First-principles data

Task: estimate the r²SCAN+rVV10 result for AlB2As3 (P3m1) (+0.8% biaxial strain in the (0001) plane).
Answer: density of electronic states g(E) within roughly 0.4 eV on either side of the Fermi level 0.192 states/eV per atom, strain energy E$_{s}$ 2.066 meV/atom and average of the two in-plane principal stresses (tension taken as positive) 2.442 GPa